DFT results

r2SCAN meta-GGA run on LiF (lithium fluoride) (Fm3̄m), under [111] uniaxial tensile stress (remark: past the first instability in r2SCAN) finished: deformation energy ΔE at 47.5% strain in tension = 612.6 meV per atom, deformation energy ΔE at 50% strain in tension = 664.3 meV per atom, deformation energy ΔE at 52.5% strain in tension = 716.5 meV per atom, deformation energy ΔE at 55% strain in tension = 769.1 meV per atom, deformation energy ΔE at 57.5% strain in tension = 821.8 meV per atom
r2SCAN meta-GGA run on Mo (molybdenum) (Im3̄m), ordered alloy with Cu on 1 of 16 Mo sites, uncharged Mo₁₅Cu ordered cell, symmetry Pm-3m, pulled along [100] under uniaxial stress finished: deformation energy ΔE at 1% strain in tension = 1.6 meV per atom, deformation energy ΔE at 2.5% strain in tension = 9.8 meV per atom, deformation energy ΔE at 5% strain in tension = 36.7 meV per atom, deformation energy ΔE at 7.5% strain in tension = 77.2 meV per atom, deformation energy ΔE at 10% strain in tension = 127.8 meV per atom, deformation energy ΔE at 11.2% strain in tension = 155.5 meV per atom
r2SCAN+rVV10 run on P (phosphorus) (Cmce), A17 structure with a shortest and b longest, pulled along [100], remaining stresses zero (remark: past the first instability in r2SCAN+rVV10) finished: deformation energy ΔE at 22.5% strain in tension = 274.5 meV per atom, deformation energy ΔE at 25% strain in tension = 322.3 meV per atom, deformation energy ΔE at 27.5% strain in tension = 369.5 meV per atom, deformation energy ΔE at 30% strain in tension = 415.0 meV per atom
r2SCAN meta-GGA run on ZnS (zinc sulphide) (F4̄3m), under [100] uniaxial tensile stress (remark: past the first instability in r2SCAN) finished: deformation energy ΔE at 32.5% strain in tension = 449.7 meV per atom, deformation energy ΔE at 35% strain in tension = 519.4 meV per atom, deformation energy ΔE at 37.5% strain in tension = 592.7 meV per atom, deformation energy ΔE at 40% strain in tension = 668.9 meV per atom, deformation energy ΔE at 42.5% strain in tension = 747.5 meV per atom, deformation energy ΔE at 45% strain in tension = 828.1 meV per atom
r2SCAN meta-GGA run on Mo₃Al (Pm3̄n), Cr₃Si-type crystal, [111] tensile test, cell otherwise free to relax finished: deformation energy ΔE at 1% strain in tension = 1.3 meV per atom, deformation energy ΔE at 2.5% strain in tension = 8.2 meV per atom, deformation energy ΔE at 5% strain in tension = 31.4 meV per atom, deformation energy ΔE at 7.5% strain in tension = 67.7 meV per atom, deformation energy ΔE at 10% strain in tension = 115.1 meV per atom, deformation energy ΔE at 12.5% strain in tension = 171.6 meV per atom
r2SCAN meta-GGA run on Ge (germanium) (Fd3̄m), ordered alloy with P on 1 of 16 Ge sites, cell formula Ge₁₅P, SG F4̄3m, charge 0, shear plane (111), shear direction [112̄], other σ_ij = 0 finished: E_strain at shear strain γ = 21% = 75.1 meV per atom, E_strain at shear strain γ = 24.5% = 100.3 meV per atom, E_strain at shear strain γ = 28% = 127.3 meV per atom, E_strain at shear strain γ = 31.5% = 155.1 meV per atom, E_strain at shear strain γ = 35% = 183.1 meV per atom, E_strain at shear strain γ = 38.5% = 211.8 meV per atom